Computed values

[ωB97X-D3(BJ)] gaseous PdCl2(cod)⁻, doublet, rearranged, anion of: dichloro(1,5-cyclooctadiene)palladium: Pd-Cl distance (min.) = 2.387 angstrom, Pd-C distance (min.) = 2.299 angstrom